With DFT (r2SCAN), we obtain for TaNbAu2 (P4/mmm) a resistivity from phonons at 300 K (in the basal plane) of 12.32 μΩ cm, a resistivity from phonons at 300 K (along c) of 19.46 μΩ cm, an electron-phonon coupling constant λ of 0.440 and an electrons' mean free path at 300 K of 7.075 nm.

With DFT-PBEsol, we obtain for VTa3CN3 (P3m1) (on the lattice of VW3CN3) a resistivity from phonons at 300 K (in the basal plane) of 15.95 μΩ cm, a resistivity from phonons at 300 K (along c) of 124.3 μΩ cm, an electron-phonon coupling constant λ of 0.249 and an electrons' mean free path at 300 K of 7.122 nm.

With DFT (r2SCAN), we obtain for RuB (P6_3/mmc) a resistivity from phonons at 300 K (in the basal plane) of 6.610 μΩ cm, a resistivity from phonons at 300 K (along c) of 36.91 μΩ cm, an electron-phonon coupling constant λ of 0.269 and an electrons' mean free path at 300 K of 12.74 nm.

With DFT (r2SCAN), we obtain for YZnIn5 (P4/mmm) a resistivity from phonons at 300 K (in the basal plane) of 21.98 μΩ cm, a resistivity from phonons at 300 K (along c) of 22.09 μΩ cm, an electron-phonon coupling constant λ of 0.675 and an electrons' mean free path at 300 K of 6.734 nm.